formula; space group; case; theory; remark; result
ScTiAl₆; P4/mmm, no. 123; -; r2SCAN; -; electronic density of states near the Fermi level (within about 0.4 eV) 0.390 states/eV per atom
orthorhombic EuCrO₃; -; -; PBEsol; not the ground state; "electronic density of states near the Fermi level (within about 0.4 eV) 1.431 states/eV per atom; degree of spin polarisation around EF 99.64 %; maximum local spin moment 6.323 μ_B"
Hf₃MoC₂Si₂; P3m1, no. 156; neutral Hf monovacancy (site 3 of 3), 32-site supercell; PBEsol; -; electronic density of states near the Fermi level (within about 0.4 eV) 0.393 states/eV per atom
Nb₃S; C2, no. 5; Zr incorporated on the Nb sublattice (4-fold site), 1/24 substitution; PBEsol; -; electronic density of states near the Fermi level (within about 0.4 eV) 0.653 states/eV per atom